DFT results

| Crystal | Symmetry | Theory | Remark | net spin moment [μB/atom] |
|---|---|---|---|---|
| SrCa4Si2 | I-4m2, No. 119 | r2SCAN | the magnetic order is undecided | 0.0 |
| V9InSn2 | P42/mmc | r2SCAN | - | 0.0 |
| CrIr2O7 | P-1, No. 2 | r²SCAN+rVV10 | - | 0.0 |
| Bi2O3 | P42/m, No. 84 | r2SCAN | - | 0.0 |
| TiGe2N4 | R-3m, No. 166 | r2SCAN | - | 0.0 |
| ErYO2(SeO4) | I41cd, No. 110 | r²SCAN+rVV10 | 4f moments left out | 0.0 |
| DyFe4Si2 | Pnnm, No. 58 | r2SCAN | 4f moments left out | 1.3 |
| CoSi | C2/m, No. 12 | r2SCAN | - | 0.0 |
| Zn3Si5P6 | R3, No. 146 | LAK | - | 0.0 |
| antiperovskite Mn3PtN | Pm-3m | r2SCAN | - | 0.0 |
| CsF3 | I4/mcm | r2SCAN | - | 0.0 |
| CuRu2OI6 | Pc, No. 7 | r²SCAN+rVV10 | the magnetic order is undecided | 0.1 |